[HSE06 on r2SCAN geometries] a-InGaZnO4, O atom (bonded to 2 In, 1 Ga and 1 Zn; to 1 In, 1 Ga and 1 Zn without the defect; 3.55 Å from the defect) at an O vacancy (charge +2; the missing O was bonded to 1 Ga and 2 Zn; nearest metals Zn at 2.0 Å, Zn at 2.0 Å, Ga at 2.6 Å, Ga at 2.9 Å and In at 3.7 Å) (remark: such values missed their lab check; a learned potential made the glass; includes a lasting rearrangement of the glass): C_Q (e²qQ/h) of ¹⁷O = -2.15 MHz